DFT results

## monoclinic O₈SnTi₃ [C2/m, monoclinic], (001) plane strained biaxially by -1.2%
rigid-ion Morse (force field) results
strain energy: 3.866 meV atom⁻¹
mean biaxial stress (tension positive): -4.821 GPa

## orthorhombic Mo₂N₃Nb [Immm, orthorhombic]
GGA-PBE results
near-Fermi-level density of states (DOS, window half-width ≈ 0.2 eV): 0.615 states/eV per atom